Calculated properties

With r²SCAN with semicore states, we obtain for a Zn atom (bonded to 4 O at 1.93 to 2.03 Å) in amorphous InZnO_x (In/Zn = 1/3) (no defects, quench #6) (remark: such values missed their lab check; a learned potential made the glass) a quadrupole coupling C_Q of ⁶⁷Zn of 26.4 MHz.

Calculations on the (10-10) face of wurtzite-phase ZnO, initially adsorbate-free, following hydrogen uptake of 11.9 atoms/nm² (cell area 1.34 nm²) with r²SCAN+rVV10 (remark: a rebuilt layer, which a real surface needn't reach) yield a mean Bader charge before the modification (lifted surface Zn bonded to 2 H of the added atoms) of 1.24 e, a mean Bader charge after the modification (lifted surface Zn bonded to 2 H of the added atoms) of 1.10 e, a mean length of the intact back bonds to O before the modification (lifted surface Zn bonded to 2 H of the added atoms) of 1.888 Å and a mean length of the intact back bonds to O after the modification (lifted surface Zn bonded to 2 H of the added atoms) of 1.961 Å.

Calculations on an O atom (bonded to 1 Al at 1.76 Å, 1 Zn at 2.00 Å and 1 In at 2.11 Å; 2.4 Å from the defect's centre; 1.8 Å into the amorphous InGa3Zn2O8 from the interface) at N on O's site with added H (charge +4; spin moment 2 μB; 0.4 Å into the amorphous InGa3Zn2O8 from the interface) in a stack of a-Al<sub>2</sub>O<sub>3</sub> on a-InGa<sub>3</sub>Zn<sub>2</sub>O<sub>8</sub> with PBEsol ΔSCF on HSE06 geometries (remark: atoms' shifts narrowly missed their lab check; one small model of the interface; the mean of any spin-split line; includes a wider rearrangement of the stack; an unsure alignment) yield a core-level O 1s binding-energy shift (relative to the mean line inside the amorphous InGa3Zn2O8 without the defect) of 0.00 eV.

Calculations on the reaction Hf* + 4 F* + 2 H2(g) → Hf vacancy + HfH2F2(g) + 2 HF(g) at a top Hf atom (originally bonded to 6 F; already out on the surface, 6.3 Å from its lattice site) on fluorinated monoclinic HfO2(-111), with 18.3 F per nm² (in a rebuilt form of the surface, 1.31 nm² cell) with HSE06-D3(BJ)//r²SCAN+rVV10 (remark: r2SCAN+rVV10 missed its lab check on which materials etch; the surface has many rebuilt forms, and lower ones may exist; the surface is metastable, as it has a lower form) yield an overall reaction energy per atom removed of 6.56 eV.

With HSE06-D3(BJ)//r²SCAN+rVV10, we obtain for the ligand transfer O* + COCl2 → O-COCl* + Cl*, which hands Cl to a top Zr atom (originally bonded to 6 O) on uncovered monoclinic ZrO<sub>2</sub> (-111) (cell area 1.33 nm²) (remark: not checked against measurements) an adsorption energy before reaction (negative if bound) of -0.86 eV and a reaction energy (from the separated reactants to the product) of -3.07 eV.

With G0W0@ωB97X-D3(BJ)//ωB97X-D3(BJ), we obtain for gaseous GeCl3(OPh) (name: trichloro(phenoxy)germane) a binding energy of occupied level 1 (counted from the highest, with levels of like energy grouped) of 9.1 eV, a binding energy of occupied level 2 (counted from the highest, with levels of like energy grouped) of 9.5 eV, a binding energy of occupied level 3 (counted from the highest, with levels of like energy grouped) of 11.5 eV, a binding energy of occupied level 4 (counted from the highest, with levels of like energy grouped) of 12.2 eV, a binding energy of occupied level 5 (counted from the highest, with levels of like energy grouped) of 12.5 eV and a binding energy of occupied level 6 (counted from the highest, with levels of like energy grouped) of 12.7 eV.

Calculations on germanium telluride [R3m] (polar rhombohedral structure, uniaxial tension along [10-1-1], other stresses relaxed) with PBEsol yield a true tensile stress (at 15% tensile strain) of 3.34 GPa.

Calculations on N on O's site next to N on O's site in theta-Al2O3 [C2/m] (charge -1, spin 1/2, on the O site with 3 Al at a mean 1.79 Å and the O site with 3 Al at a mean 1.79 Å, about C2h symmetry, nucleus: Al with 1 N at 1.85 Å and 5 O at 1.90 to 2.05 Å, 1.85 Å from the atom with the most spin, mean of 2 alike) with r²SCAN on HSE06 geometries (remark: this charge is never the stable one; the isotropic part lacks core polarization) yield an isotropic ²⁷Al hyperfine coupling a of -20.7 MHz and an axial ²⁷Al hyperfine coupling b (A∥ = a + 2b) of -0.64 MHz.

With r²SCAN, we obtain for an O atom (bonded to 3 In and 1 Ga; 3.55 Å from the defect) at interstitial H (charge +1; as a hydroxyl; nearest metals Zn at 2.3 Å, In at 2.6 Å, In at 2.6 Å, In at 2.6 Å and In at 3.0 Å) in amorphous indium gallium zinc oxide with an atomic ratio of In:Ga:Zn = 3:1:1 (remark: such values missed their lab check; a learned potential made the glass; the structure isn't a minimum in HSE06; includes a lasting rearrangement of the glass; the sign means little, as η is near 1) a quadrupole coupling C_Q of ¹⁷O of 1.90 MHz and a field-gradient asymmetry η of 0.94.

Calculations on a defect pair of Mg replacing Ga and an interstitial Be atom (Mg<sub>Ga</sub>–Be<sub>i</sub>) in wurtzite gallium nitride (charge +1, Cs symmetry, local vibrational mode: the 4th highest of 8, in a phonon gap) with r²SCAN yield an angle of the motion from the c axis (for the defect's Be) of 13 degrees.

Calculations on the gas-phase dissociation W(CO)4(NMe3) → W(CO)4 + NMe3 with PBE0-D3(BJ)//ωB97X-D3(BJ) (remark: not checked against measurements) yield a bond dissociation energy at 0 K of 1.73 eV.

With HSE06, we obtain for Se replacing O (Se<sub>O</sub>) in zircon-type hafnium silicate a distance from the Se atom to its nearest neighbour, O (charge +6) of 1.64 Å, a displacement of the Se atom from the lattice site (charge +6) of 1.24 Å, a distance from the Se atom to its nearest neighbour, O (charge +4) of 1.72 Å, a displacement of the Se atom from the lattice site (charge +4) of 1.12 Å, a distance from the Se atom to its nearest neighbour, O (charge +2) of 1.84 Å and a displacement of the Se atom from the lattice site (charge +2) of 0.86 Å.

With rev-vdW-DF2//r²SCAN+rVV10, we obtain for the reaction N2H4 → NHNH2* + H* (dissociative adsorption) on SiO<sub>2</sub>(0001) (α-quartz, bare, siloxane termination) (simulation cell of area 1.44 nm²) (remark: r2SCAN+rVV10 missed its lab check on barriers; another bond may react more easily; may be largely strain; the saddle covers only part of the step; the saddle may be that of another motion) an activation barrier (from the adsorbed state) of 2.43 eV and a transition-state energy (relative to the separated reactants) of 2.06 eV.

With harmonic transition-state theory on rev-vdW-DF2, we obtain for *Si<sub>2</sub>H<sub>6</sub> → *SiH<sub>3</sub>SiH<sub>2</sub> + *H on Mo(110) predosed with fluorine to 7.1 atoms nm⁻² (A = 1.12 nm²) (remark: this method missed its lab check on clean surfaces' barriers; the layer rearranges into a higher form than its reference, and a lower one may exist; an adsorbate has partly split) a log10 of the backward rate constant in s⁻¹ (300 °C, per site at unit coverages) of 11.3.

Calculations on an O vacancy in the interface region of GeO<sub>2</sub> on Ge(001), model 2 (1.5 Å into the Ge from interface 1, total charge 0, reaction: Ge-Ge + H2O → Ge-OH + H-Ge) with r²SCAN (remark: one path at one site in one model; the products have a lower arrangement; not checked against measurements) yield a reverse barrier of 0.64 eV and a reaction energy (final less initial state) of 1.48 eV.

Calculations on dissolved Sn in MoN [Pnma] (rich limits set by the pure elements or spontaneous vacancies, ignoring other compounds) with optB86b-vdW on r²SCAN geometries (remark: not checked against measurements; the perfect host can distort, which makes this less sure; this route is in doubt) yield an equilibrium activation energy of diffusion as an interstitial, from its most stable site (Mo-rich) of 9.59 eV and an equilibrium activation energy of diffusion as an interstitial, from its most stable site (N-rich) of 10.67 eV.